formula & symmetry & system & theory & remark & principal ¹¹B hyperfine value (smallest in size) [MHz] & principal ¹¹B hyperfine value (middle in size) [MHz] & principal ¹¹B hyperfine value (largest in size) [MHz] & core-polarization part of the isotropic ¹¹B hyperfine coupling [MHz] \\
\hline
h-boron nitride & - & C on the N site (C_N), at the measured lattice, charge 0, spin 1/2, about D3h symmetry, nucleus: B with 3 N at 1.45 Å, 3.32 Å from the atom with the most spin, mean of 2 alike & HSE06 & in a test radical the isotropic part was over 25% off the all-electron value & -0.27 & -0.27 & 1.45 & 0.10 \\
alpha-quartz silica & P3₂21 & B in an interstitial position (Bᵢ), charge +2, spin 1/2, about C1 symmetry, nucleus: B with 3 O at 1.48 to 1.54 Å and 1 Si at 2.33 Å, part of the defect and with the most spin & HSE06 & this charge is never the stable one; in a test radical the isotropic part was over 25% off the all-electron value & 616 & 619 & 743 & -42.2 \\
beta-silicon nitride & P6₃/m & B–B defect pair (B_Si–B_Si), charge -1, spin 1/2, about Cs symmetry, nucleus: B with 4 N at 1.56 to 1.73 Å, part of the defect, 1.73 Å from the atom with the most spin & HSE06 & in a test radical the isotropic part was over 25% off the all-electron value & -13.1 & -18.2 & -19.1 & 1.85 \\